Calculated properties

Calculations on BaBe4As3 (P4/mmm) with r²SCAN yield a formation enthalpy of -0.39 eV atom⁻¹. With r2SCAN+rVV10, we obtain for lutetium tritelluride (LuTe<sub>3</sub>) (No. 63) a bandwidth of hyperbolic dispersion of 2.01 eV, a chroma C* of 30, a L* of 76, a CIE a* of 9, a yellowness (b*) of 28 and a minimum plasma energy over polarizations of 0.64 eV. Calculations on BiGaO<sub>3</sub> (No. 7) with r²SCAN yield a mean atomic volume of 15.3 Å³ per atom. With PBE, from the optical spectrum, we obtain for Mg<sub>4</sub>Pt<sub>4</sub>Ga (No. 139) (wavelength: 633, thickness: 10) a plasma frequency of the conduction electrons of 6.08 eV. With r2SCAN+D4, we obtain for LuHgSeI (No. 63) an electron DOS mass of 1.12 mₑ, a minimum CB to CB+1 separation ΔE<sub>min</sub> around the CBM of 0.07 eV, a minimum directional electron effective mass of 0.29 mₑ, a splitting between the lowest and next conduction bands at the conduction band minimum of 0.08 eV, a hole density-of-states effective mass of 1.54 mₑ and a minimum VB1–VB2 splitting over states near the VBM of 0.16 eV. Calculations on Na<sub>2</sub>Si(O<sub>2</sub>)<sub>3</sub> (No. 150) with r2SCAN, of the electrons alone, at long wavelengths yield a n of 1.589 and an optical birefringence of 0.337. With r2SCAN, averaged at 300 K, we obtain for FrPb<sub>2</sub>Ta<sub>3</sub>O<sub>10</sub> (No. 38) an average hole effective mass of 0.90 mₑ. Calculations on AlRhO<sub>3</sub> (No. 148) with r2SCAN, of the electrons alone yield a n of 2.418 and an optical birefringence of 0.064.